Computed values

Q: What does r2SCAN give for a Zn atom (bonded to 4 O; 2.52 Å from the defect) at interstitial H (charge +1; as a hydroxyl; nearest metals Zn at 2.5 Å, In at 2.6 Å, In at 2.6 Å, In at 2.7 Å and Ga at 2.9 Å) in low-density a-InGaZnO4 (ρ = 5.53 g/cm³) (remark: such values missed their lab check; a learned potential made the glass)?
A: The quadrupole coupling C_Q of ⁶⁷Zn is -9.2 MHz and the field-gradient asymmetry η is 0.57.

Q: What does r2SCAN give for a Zn atom (bonded to 4 O; 2.39 Å from the defect) at interstitial H (charge +1; as a hydroxyl; nearest metals Zn at 2.4 Å, In at 2.6 Å, Ga at 2.6 Å, In at 2.8 Å and In at 3.1 Å) in a-InGaZnO (In:Ga:Zn = 5:1:3) (remark: such values missed their lab check; a learned potential made the glass; the sign means little, as η is near 1)?
A: The quadrupole coupling C_Q of ⁶⁷Zn is 25.1 MHz and the field-gradient asymmetry η is 0.92.

Task: estimate the r2SCAN with semicore states result for a Zn atom (bonded to 4 O at 1.89 to 2.05 Å) (the lower in coupling of 2 such) in amorphous Ga-Zn oxide (Ga:Zn = 1:2) (defect-free, quenched sample 1) (remark: such values missed their lab check; a learned potential made the glass).
Answer: quadrupole coupling C_Q of ⁶⁷Zn 26.2 MHz

Task: estimate the HSE06 on r2SCAN geometries result for a Zn atom (bonded to 4 O; 3.60 Å from the defect) at interstitial H (charge -1; as H on metal; nearest metals In at 1.7 Å, Ga at 2.5 Å, Ga at 2.6 Å, Zn at 3.2 Å and Ga at 3.3 Å) in a-InGaZnO (In:Ga:Zn = 2:2:1) (remark: such values missed their lab check; a learned potential made the glass; usually not the lowest form at this charge; includes a lasting rearrangement of the glass).
Answer: quadrupole coupling C_Q of ⁶⁷Zn -14.9 MHz

Task: estimate the LAK on r2SCAN geometries result for a Zn atom (bonded to 4 O; 2.40 Å from the defect) at an O vacancy (charge +2; the missing O was bonded to 1 In and 3 Zn; nearest metals Zn at 2.4 Å, Zn at 2.4 Å, Zn at 2.4 Å, In at 2.6 Å and Zn at 3.1 Å) in amorphous In-Ga-Zn oxide (In:Ga:Zn = 1:1:4) (remark: such values missed their lab check; a learned potential made the glass; includes a lasting rearrangement of the glass).
Answer: quadrupole coupling C_Q of ⁶⁷Zn 26.5 MHz

Task: estimate the HSE06 on r2SCAN geometries result for a Zn atom (bonded to 5 O; to 4 O without the defect; 2.30 Å from the defect) at interstitial H (charge -1; as a hydroxyl; nearest metals Zn at 2.3 Å, Zn at 2.5 Å, Zn at 2.6 Å, In at 2.7 Å and Zn at 3.0 Å) in amorphous indium-zinc oxide (1:3 In:Zn) (remark: such values missed their lab check; a learned potential made the glass; it may ionize in a larger cell; metals trap two of the electrons, and in HSE06 such forms are almost never as stable as charge +1).
Answer: quadrupole coupling C_Q of ⁶⁷Zn 18.7 MHz

Task: estimate the r2SCAN result for a Zn atom (with a share of the trapped electrons; neighbours O at 2.01 and 2.02 Å; nearest metal In at 2.87 Å; 1.52 Å from the defect) at an O vacancy (charge 0; the missing O was bonded to 2 In, 1 Ga and 1 Zn; nearest metals Zn at 1.5 Å, In at 1.9 Å, Ga at 2.5 Å, In at 2.6 Å and Zn at 3.1 Å) in a-InGaZnO (In:Ga:Zn = 2:1:2) (remark: such values missed their lab check; a learned potential made the glass).
Answer: quadrupole coupling C_Q of ⁶⁷Zn 36.5 MHz and field-gradient asymmetry η 0.25

Task: estimate the r2SCAN with semicore states result for a Zn atom (bonded to 5 O at 1.96 to 2.24 Å) in a-InGaZnO (In:Ga:Zn = 1:3:2) (quenched, defect-free, sample ID 1) (remark: such values missed their lab check; a learned potential made the glass).
Answer: quadrupole coupling C_Q of ⁶⁷Zn -21.0 MHz

Q: What does HSE06 on r2SCAN geometries give for a Zn atom (bonded to 4 O at 1.92 to 2.14 Å) in a-InGaZnO (In:Ga:Zn = 2:1:3) (quenched, defect-free, sample ID 1) (remark: such values missed their lab check; a learned potential made the glass)?
A: The quadrupole coupling C_Q of ⁶⁷Zn is 24.9 MHz.

Task: estimate the LAK on r2SCAN geometries result for a Zn atom (bonded to 4 O at 1.95 to 2.01 Å) in amorphous indium-zinc oxide (2:1 In:Zn) (quenched, defect-free, sample ID 1) (remark: such values missed their lab check; a learned potential made the glass).
Answer: quadrupole coupling C_Q of ⁶⁷Zn 14.2 MHz

Q: What does r2SCAN give for a Zn atom (bonded to 4 O; 3.77 Å from the defect) at interstitial H (charge -1; as H on metal; nearest metals Zn at 1.6 Å, Zn at 1.9 Å, Ga at 2.2 Å, Ga at 3.0 Å and Ga at 3.1 Å) in amorphous gallium-zinc oxide (1:1 Ga:Zn) (remark: such values missed their lab check; a learned potential made the glass; usually not the lowest form at this charge)?
A: The quadrupole coupling C_Q of ⁶⁷Zn is -23.5 MHz and the field-gradient asymmetry η is 0.36.

Q: What does HSE06 on r2SCAN geometries give for a Zn atom (bonded to 4 O; to 5 O without the defect; 2.37 Å from the defect) at an O vacancy holding two H (charge +2; as one H on metal and a hydroxyl; the missing O was bonded to 1 In, 1 Ga and 2 Zn; nearest metals Ga at 1.8 Å, Zn at 2.1 Å, In at 2.5 Å, Zn at 2.9 Å and Zn at 3.5 Å) in a-InGaZnO (In:Ga:Zn = 4:2:3) (remark: such values missed their lab check; a learned potential made the glass)?
A: The quadrupole coupling C_Q of ⁶⁷Zn is -14.8 MHz.